DFT results

Task: estimate the DFT (PBEsol) result for the (100) surface of Ti2ZnAl3 (Cmmm) (3.8 Å film).
Answer: electronic DOS in a window of about ±0.2 eV centered on the Fermi energy 1.310 states/eV per atom

Task: estimate the hybrid DFT (HSE06) result for a (010) thin film of Mg-Rh-Bi compound Mg5Rh6Bi (film thickness ~13 Å, {110}-oriented with respect to the parent cubic axes, Zn in place of the outermost Mg).
Answer: electronic DOS in a window of about ±0.2 eV centered on the Fermi energy 0.317 states/eV per atom

Q: What does DFT (PBEsol) give for Ti4Co3Pd (R-3m)?
A: The electronic DOS in a window of about ±0.2 eV centered on the Fermi energy is 1.177 states/eV per atom, the spin polarization P close to the Fermi level is 4.68 %, the VRH shear modulus G is 26.90 GPa, the VRH Young's modulus is 76.78 GPa, the elastic tensor component C11 is 231.8 GPa and the elastic tensor component C12 is 167.1 GPa.

Task: estimate the r²SCAN+SOC result for the (1 0 0) facet of tetragonal Sr-Cu-In compound SrCuIn3 (I4mm, #107) (4.5-Å-thick slab).
Answer: electronic DOS in a window of about ±0.2 eV centered on the Fermi energy 0.762 states/eV per atom

Task: estimate the hybrid DFT (HSE06) result for the (0001) facet of hexagonal strontium iridium nitride (Sr3IrN3) (P63/m, #176) (7.9-Å-thick slab).
Answer: electronic DOS in a window of about ±0.2 eV centered on the Fermi energy 0.629 states/eV per atom

Q: What does DFT (r2SCAN) give for the (11-20) facet of rhombohedral strontium nickel silicide (SrNiSi2) (R3m, #160) (9.7-Å-thick slab) (remark: doubtful)?
A: The electronic DOS in a window of about ±0.2 eV centered on the Fermi energy is 0.466 states/eV per atom.

Q: What does DFT (r2SCAN) give for the (1 1 0) facet of tetragonal Ta-W-Mo compound Ta2WMo (P4mm, #99) (6.8-Å-thick slab)?
A: The electronic DOS in a window of about ±0.2 eV centered on the Fermi energy is 0.968 states/eV per atom.

Task: estimate the DFT-LDA result for the (11-20) surface of Au2GeSb (R-3m) (7.9 Å film).
Answer: electronic DOS in a window of about ±0.2 eV centered on the Fermi energy 0.518 states/eV per atom